Calculated properties

crystal & space group & system & theory & defect formation energy at mid-gap under the most favorable growth conditions [eV] \\
\hline
MgAlSbTe & Pc, no. 7 & Zn replacing Al & the study of a defect (r²SCAN+rVV10, against HSE06's band edges, with one trapped carrier's self-interaction removed) & -0.02 \\